Crystal & Symmetry & Method & Result \\
\hline
BaPdSn$_2$ & Cmcm & r2SCAN & electron occupation of the 5p subshell per barium atom 6.0; occupied Ba 5p band center relative to the Fermi level -13.53 eV; electron occupation of the 4d subshell per palladium atom 9.4; occupied Pd 4d band center relative to the Fermi level -3.13 eV; electron occupation of the 5s subshell per tin atom 1.5; occupied Sn 5s band center relative to the Fermi level -7.21 eV \\
NaCuSc$_2$Cl$_8$ & P$\bar{1}$ & r2SCAN+rVV10 & valence-band density-of-states effective mass 9.3 m_0; valence band effective density of states N$_v$ at 300 K 7.1e+20 per cm³; energy spacing of the two uppermost valence bands 0.38 eV \\
Y$_3$PoI$_7$ & P3m1 & r2SCAN+rVV10 & computed band gap E$_g$ 2.39 eV \\
C$_{17}$H$_{14}$S & P$\bar{1}$ & r2SCAN+rVV10 & C–H nearest-neighbor distance 1.08 Å; shortest C–C bond length 1.36 Å; C–S nearest-neighbor distance 1.73 Å \\
BaCaCu$_2$P$_2$ & P$\bar{3}$m1 & r2SCAN & Bader volume averaged over Ba sites 25.7 Å3; Bader volume averaged over Ca sites 13.2 Å3; Bader volume averaged over Cu sites 16.5 Å3; Bader volume averaged over P sites 26.1 Å3 \\
C$_2$H$_6$BF$_4$N$_5$ & P$\bar{1}$ & r2SCAN+rVV10 shifted to the HSE06 gap & E$_{onset}$ (direct absorption, α = 1/μm) 5.80 eV; computed E$_{onset}$ − E$_g$ 0.09 eV; E$_{onset}$ (direct absorption, α = 10/μm) 5.87 eV; direct absorption coefficient at 589 nm 0.00 per μm; η$_{max}$ of an ideal 0.5 μm thick solar cell (direct transitions only) 0.0 % \\
RhSn$_2$ & Cmce & r2SCAN & Bader volume averaged over Rh sites 19.6 Å3; Bader volume averaged over Sn sites 20.9 Å3 \\
Sc$_8$Al$_2$Sn & C2/m & r2SCAN & elastic tensor component C$_{11}$ 153 GPa; elastic tensor component C$_{12}$ 36.9 GPa; elastic tensor component C$_{13}$ 18.4 GPa; elastic tensor component C$_{22}$ 129 GPa; elastic tensor component C$_{23}$ 33.9 GPa; elastic tensor component C$_{33}$ 154 GPa \\